First-principles data

Crystal & Symmetry & Case & Method & Remark & Result \\
\hline
monoclinic HfO$_{2}$ & P2$_{1}$/c & $\mathrm{N_{i}}$-$\mathrm{Si_{Hf}}$, charge 0, spin 1/2, about C1 symmetry, nucleus: O with 1 Si at 1.85 Å and 3 Hf at 2.21 to 2.49 Å, 2.68 Å from the atom with the most spin & HSE06 & this charge is never the stable one & net p spin on the atom (in its PAW sphere) 0.009 electrons \\
a-InGaZnO$_{4}$ & - & O atom (bonded to 3 In; 3.46 Å from the defect) at interstitial H (charge +1; as a hydroxyl; nearest metals Zn at 2.2 Å, Zn at 2.4 Å, In at 2.5 Å, Ga at 2.7 Å and Ga at 2.8 Å) & r2SCAN & not checked against measurements; a learned potential made the glass; without the cell's charged background, about 0.2 eV higher per unit of positive charge; with the core hole its sign may differ & initial-state O 1s binding-energy shift (relative to its element's mean in the defect-free film) -0.29 eV; initial-state O 1s binding-energy shift (relative to the same atom without the defect) -0.18 eV \\
silylation channel of the gas-phase TiCl$_{4}$ + SiH$_{2}$Cl$_{2}$ reaction leading to Ti(SiHCl$_{2}$)Cl$_{3}$ + HCl & - & - & ωB97M-V//ωB97X-D3(BJ) & not checked against measurements & activation enthalpy at 298 K (from separated reactants, singlet path) 195.5 kJ/mol \\
silanol-terminated SiO$_{2}$ (α-cristobalite, (101) face) with 4.9 single ≡Si–OH sites per nm² & - & O atom (in C6H17HfN2O2; bonded to H, O and Hf; donating an H bond to O) of the adsorbed product of the step O-Hf(NEtMe)3* + H2O2 → O-Hf(NEtMe)2(OOH)* + HNEtMe (earlier: Hf(NEtMe)4 binds at O-H and loses NEtMe as HNEtMe), coverage 0.61 × 10¹⁴ cm⁻² & r2SCAN+rVV10 & the product may have lower forms & bond length O-H 0.98 Å; bond length O-O 1.49 Å; bond length O-Hf 2.24 Å; hydrogen-bond length from H to its acceptor (donated to O) 1.83 Å; height above the adsorbate-free surface's top heavy atom 1.4 Å \\
Si & Fd-3m & Si-site Hf at the (111) ESF, net charge 0, measured from its energy on the bulk site & r2SCAN (VASP) & not checked against measurements; a lower structure may be missing & site energy (1.2 Å from the fault's middle, in cubic stacking) -0.426 eV; site energy (2.0 Å from the fault's middle, in hexagonal stacking) -0.031 eV; site energy (4.3 Å from the fault's middle, in hexagonal stacking) -0.045 eV; site energy (5.1 Å from the fault's middle, in cubic stacking) -0.422 eV; site energy (13.8 Å from the fault's middle, in cubic stacking) 0.001 eV \\
reaction Ru(C6H6)(chd)* → Ru(cyclo[CCHCHCHCHCH])(chd)* + H* on Ru(0001) precovered with 3.8 CO per nm² & - & 1.59 nm² cell, chd: 1,3-cyclohexadiene & rev-vdW-DF2 & this method puts whole depositions too far uphill & reaction energy (each species adsorbed separately) -2.31 eV \\
zinc-blende GaP & F-43m & Sn on Ga's site, charge +1, no free-carrier scattering, 1e20 defects/cm³ & r2SCAN + T-matrix and Boltzmann transport & this method missed its lab check on dopants that give free carriers; the defect's scattering is probably a little low & lattice thermal conductivity at 300 K (free paths limited by boundaries to 20 nm) 6.87 W/(m K); lattice thermal conductivity at 300 K (free paths limited by boundaries to 100 nm) 16.0 W/(m K); lattice thermal conductivity at 300 K (free paths limited by boundaries to 1000 nm) 34.2 W/(m K) \\
clean (-111) face of ZrO$_{2}$ in the monoclinic phase & - & surface O atom (bonded to H and 2 Zr; donating an H bond to O; 0.1 Å above the adsorbate-free surface's top heavy atom) beside reacted H2O (split into OH (on Zr) and H (on O)), coverage 0.75 × 10¹⁴ cm⁻² & r2SCAN on r2SCAN+rVV10 geometries & other products may be lower & Bader charge of O (ground state) -1.35 e; Bader charge of O (with the core hole, counting its charge) -0.83 e \\
bare Cu2O(111) & - & ordered monolayer of the carboxylic acid C5H10O2 (R-COOH → RCOO* + H*, R = butyl, H* on a surface anion), 3.23 molecules per nm², 1 per cell & optB88-vdW on rev-vdW-DF2 geometries & not checked against measurements; a non-stoichiometric surface may be more stable; includes a rearrangement of the surface & reaction energy per molecule (from the uncoated surface and the gas, negative if favourable) -2.02 eV \\
free-standing (110) slab of polar orthorhombic (Pca21) Hf$_{0.5}$Zr$_{0.5}$O$_{2}$ with 8 cation layers & - & polar direction c, Hf/Zr/Hf/Zr plane sequence, each surface loses 1 O per 37 Å² cell and gains 2 F per O lost & one-shot HSE06 on r2SCAN+rVV10 orbitals and geometries & not checked against measurements; the k-mesh can miss a band edge & electron affinity (from the bulk band edge, mean of both faces) 3.24 eV \\
Al–O bond cleavage by Cl⁻ in the aluminum silicate cluster model Al(OH)$_{2}$(H$_{2}$O)-OSi(OH)$_{3}$ in aqueous solution & - & 1 M etchant, 3 more waters treated explicitly, bond from the metal to the incoming group forms first & PBE0-D3(BJ)/SMD//B3LYP-D4 & this method missed its lab check; the change with temperature is unreliable; the metal has fewer neighbors than in many solids, so may react far more easily than its film; the metal may hold too few waters; ωB97M-V's barriers on metals are below measured ones; forms with a further bridge, which can be much lower, were left out & log10 of the Eyring rate per bond in s⁻¹ (80 °C, 1 mol/L of etchant) 3.7 \\
dissociation of SiOCl into SiO and Cl in the gas phase & - & - & r2SCAN-D4//ωB97X-D3(BJ) & not checked against measurements & bond dissociation energy at 0 K 2.23 eV \\
clean In$_{2}$O$_{3}$(111) surface of the bixbyite phase & - & top In atom (originally bonded to 5 O) carrying 3 acac (the surface has 3 H on its O atoms), 1.78 nm² slab cell & r2SCAN+rVV10 & a state may be metastable; crowded by its periodic images & Bader charge of the In atom 2.02 e; total Bader charge of the ligands -2.28 e; outward displacement of the In atom 1.02 Å; length of the In atom's shortest bond to the surface 2.15 Å; number of the In atom's remaining bonds to the surface 3 \\
B19 MoIr & Pmma & orientation-averaged, single crystal, diffuse surface scattering (p = 0) & r2SCAN + spin-orbit coupling + a Boltzmann size-effect model & not checked against measurements; its bulk resistivity comes from a calculation that missed its lab check; the phonons aren't converged & square-wire resistivity at 295 K (5 nm wide) 28.8 μΩ cm; square-wire resistivity at 295 K (10 nm wide) 21.0 μΩ cm; square-wire resistivity at 295 K (20 nm wide) 17.0 μΩ cm; square-wire resistivity at 295 K (50 nm wide) 14.8 μΩ cm \\
an isolated pair of neutral Be and Y atoms & - & lowest electronic state found, relative to the separate atoms & scalar-relativistic MP2 & not checked against measurements & interaction energy (0.8 Å apart) 92.16 eV; interaction energy (0.9 Å apart) 60.11 eV; interaction energy (1 Å apart) 39.19 eV; interaction energy (1.1 Å apart) 25.75 eV; interaction energy (1.2 Å apart) 17.35 eV; interaction energy (2 Å apart) 1.395 eV \\
hexagonal GaN & - & $\mathrm{F_{i}}$-$\mathrm{P_{N}}$, charge +1, atom: F with 1 P at 1.68 Å and 1 Ga at 1.94 Å, part of the defect & HSE06 ΔSCF on r2SCAN geometries & such values missed their lab check, which had only other elements & core-level F 1s binding-energy shift (relative to F on N's site at charge +2) -0.15 eV \\
initially bare Cu(100), after adsorbing 3.9 N per nm² & - & reaction NH3(g) → N(surface) + 3/2 H2(g), 1.01 nm² cell & rev-vdW-DF2//r2SCAN+rVV10 & r2SCAN+rVV10 missed its lab check & mean reaction energy (from zero up to this coverage) 1.18 eV \\
pair of neutral Fe and Re atoms in vacuum & - & lowest-energy state found, with respect to the isolated atoms & scalar-relativistic CCSD(T) & not checked against measurements; lacks spin-orbit coupling, which matters here & interaction energy (1 Å apart) 131.4 eV; interaction energy (1.1 Å apart) 77.21 eV; interaction energy (1.2 Å apart) 44.73 eV; interaction energy (1.3 Å apart) 25.43 eV; interaction energy (1.4 Å apart) 14.26 eV; interaction energy (1.5 Å apart) 7.869 eV \\
Mo(110) with adsorbed NH and no other surface species or termination layer & - & intact molecule, surface coverage 0.89 nm^-2 & r2SCAN+rVV10 & - & net Bader charge on the adsorbate -0.98 e; work function change on adsorption -0.24 eV; magnitude of the adsorbate's Hirshfeld spin moment 0.00 μB \\
silicon-doped Pca2_1 ZrO$_{2}$ (6.25% of cation sites) with the dopants filling neighbouring cation planes perpendicular to the polar c axis successively & - & unstressed, Zr$_{30}$Si$_{2}$O$_{64}$ simulation cell, polarization switching of 32 f.u. along the lowest unconstrained path identified & PBEsol & not checked against measurements; the path passes a structure below both polar states & switching barrier 2.6 meV per formula unit \\
ionizing collision of an electron with a free CHF$_{2}$Cl molecule producing CF$_{2}$Cl + H⁺ + 2e & - & - & ωB97M-V//ωB97X-D3(BJ) & - & thermochemical threshold energy at 0 K 17.77 eV \\
3C-SiC & F-43m & point defect $\mathrm{Cu_{C}}$, q = +3, Cu displaced from the lattice site on relaxation, similar to a vacancy–interstitial complex, without phonon–carrier scattering & PBEsol (partly with r2SCAN force constants) + T-matrix and Boltzmann transport & the same calculation in r2SCAN missed its lab check on dopants that give free carriers; the defect's scattering is probably a little low; may not be converged in the phonon mesh; rough, as it's largely extrapolated to long waves; from a small supercell, whose images affect the defect strongly & lattice thermal conductivity at 300 K (1e21 defects/cm³) 57.8 W/(m K) \\
surface-hydroxylated α-Al$_{2}$O$_{3}$(0001) with bridge-bonded OH at an areal density of 15.3 nm⁻² & - & band of the symmetric C-H stretch of CH3 bonded to N (2 modes per cell) at the reacting site after the step O-H* + SiMe2(NMe2)2 → O-SiMe2(NMe2)* + HNMe2, 1.4 nm² per periodic cell & rev-vdW-DF2 & such values missed their lab check in r2SCAN+rVV10; the product may have lower forms & harmonic wavenumber (intensity-weighted mean) 2859 cm-1 \\
layered hexagonal GaN (layers constrained to be planar) doped with 6.25% Be on the cation sublattice and charge-compensated by 2.08% vacancies on the N sublattice & - & no applied stress, one SQS realization with cell contents Ga$_{45}$Be$_{3}$N$_{47}$ & PBEsol & not checked against measurements & energy relative to the wurtzite phase 425.1 meV per formula unit \\